Computed values

formula & space group & functional & result \\
\hline
KBaSrPt & P3m1 & r2SCAN+rVV10 & energy relative to the most stable decomposition products 38 meV per atom; density of states at the Fermi level 0.49 per eV per atom \\
tetragonal uranium scandium silicide (UScSi) & P4/nmm & r2SCAN meta-GGA & energy relative to the most stable decomposition products 35 meV per atom; density of states at the Fermi level 0.61 per eV per atom \\
LiSiBO4 & Pc & r2SCAN meta-GGA & energy relative to the most stable decomposition products -4 meV per atom \\
tetragonal TiSiSe & P4/nmm & r2SCAN+rVV10 & energy relative to the most stable decomposition products -14 meV per atom; density of states at the Fermi level 0.11 per eV per atom \\
Th2Rh2In & P4/mbm & r2SCAN meta-GGA & energy relative to the most stable decomposition products -14 meV per atom \\
Ba5LaBi3 & Fmmm & DFT (PBE) & energy relative to the most stable decomposition products 50 meV per atom \\
tetragonal protactinium nickel gallium telluride (Pa$_{2}$NiGa$_{4}$Te$_{2}$) & I4/mmm & r2SCAN meta-GGA & energy relative to the most stable decomposition products 21 meV per atom; density of states at the Fermi level 0.70 per eV per atom \\
orthorhombic intermetallic Ni$_{2}$RuZnGa$_{2}$ & Cmmm & r2SCAN meta-GGA & energy relative to the most stable decomposition products 31 meV per atom \\
triclinic sodium hexafluorohafnate (Na$_{2}$HfF$_{6}$) & P$\bar{1}$ & r2SCAN meta-GGA & energy relative to the most stable decomposition products 8 meV per atom \\
Ni2Th2CmN5 & Immm & r2SCAN meta-GGA & energy relative to the most stable decomposition products 20 meV per atom; density of states at the Fermi level 0.26 per eV per atom \\
rhombohedral FrSbO$_{3}$ & R$\bar{3}$ & HSE06+D3 & energy relative to the most stable decomposition products -7 meV per atom \\
rhombohedral intermetallic ScIr$_{4}$In$_{4}$ & R$\bar{3}$m & r2SCAN meta-GGA & energy relative to the most stable decomposition products 31 meV per atom; density of states at the Fermi level 0.34 per eV per atom \\
La2TbAl6 & P6/mmm & r2SCAN meta-GGA & energy relative to the most stable decomposition products 27 meV per atom; density of states at the Fermi level 0.38 per eV per atom \\
rhombohedral intermetallic BaScCu$_{8}$ & R3m & r2SCAN meta-GGA & energy relative to the most stable decomposition products 91 meV per atom; density of states at the Fermi level 0.54 per eV per atom \\
CuAlTe2 & Cmmm & r2SCAN meta-GGA & energy relative to the most stable decomposition products 60 meV per atom \\
tetragonal MgCdSiSe$_{4}$ & I$\bar{4}$ & r2SCAN+rVV10 & energy relative to the most stable decomposition products 44 meV per atom \\
monoclinic HfZrO$_{2}$(TeO$_{3}$)$_{2}$ & P2$_{1}$ & r2SCAN+D4 & energy relative to the most stable decomposition products 39 meV per atom \\
monoclinic cesium potassium aluminum oxide (Cs$_{2}$KAlO$_{3}$) & C2/m & r2SCAN meta-GGA & energy relative to the most stable decomposition products 17 meV per atom \\
tetragonal magnesium zinc oxide (MgZnO$_{2}$) & P4/mmm & r2SCAN+rVV10 & energy relative to the most stable decomposition products 35 meV per atom \\
orthorhombic RbSnTeCl & Pmn2$_{1}$ & HSE06 hybrid DFT & energy relative to the most stable decomposition products 43 meV per atom \\
trigonal intermetallic Re$_{2}$Pd$_{2}$Ag & P$\bar{3}$m1 & r2SCAN meta-GGA & energy relative to the most stable decomposition products 44 meV per atom; density of states at the Fermi level 0.76 per eV per atom \\
trigonal Zn$_{2}$ZrON$_{2}$ & P3m1 & HSE06+D3 & energy relative to the most stable decomposition products 75 meV per atom \\
tetragonal Ba$_{2}$Se$_{2}$S & I4$_{1}$md & r2SCAN+rVV10 & energy relative to the most stable decomposition products 26 meV per atom \\
triclinic beryllium nickel fluoride (BeNiF$_{6}$) & P1 & r2SCAN+rVV10 & energy relative to the most stable decomposition products 7 meV per atom \\
LaFeH7 & R3m & r2SCAN meta-GGA & energy relative to the most stable decomposition products -2 meV per atom \\
orthorhombic lead hafnium oxide (PbHfO$_{4}$) & Cmmm & r2SCAN+rVV10 & energy relative to the most stable decomposition products 39 meV per atom \\
monoclinic TlYO$_{2}$Br$_{2}$ & P2$_{1}$/m & r2SCAN+rVV10 & energy relative to the most stable decomposition products 69 meV per atom \\
monoclinic Li$_{6}$SnGe$_{2}$O$_{9}$ & C2 & r2SCAN meta-GGA & energy relative to the most stable decomposition products 11 meV per atom \\
rhombohedral Th$_{3}$C$_{2}$NF & R$\bar{3}$m & r2SCAN meta-GGA & energy relative to the most stable decomposition products 73 meV per atom \\
hexagonal intermetallic LaYCu$_{4}$ & P6/mmm & r2SCAN meta-GGA & energy relative to the most stable decomposition products 4 meV per atom \\
tetragonal LiAl$_{2}$PN$_{4}$ & I$\bar{4}$2m & r2SCAN meta-GGA & energy relative to the most stable decomposition products 3 meV per atom \\
trigonal intermetallic Co$_{2}$NiGa$_{3}$ & P$\bar{3}$m1 & r2SCAN meta-GGA & energy relative to the most stable decomposition products 22 meV per atom; density of states at the Fermi level 0.31 per eV per atom \\